First-principles data

When a gain peak (mostly the O-H stretch of hydrogen-bonded OH bonded to Si) in the infrared difference spectrum (after less before, reacting groups only, field normal to the surface, 20 cm-1 line width) of the step O-H* + SiMe3Cl → O-SiMe2Cl* + CH4 on amorphous SiO$_2$ with 4.1 OH/nm² (slab model with a cell area of 1.5 nm²) is calculated with r2SCAN+rVV10 (remark: such values missed their lab check in r2SCAN+rVV10; one small patch, and a learned potential made the glass; the product may have lower forms), the harmonic frequency is 3583 cm-1.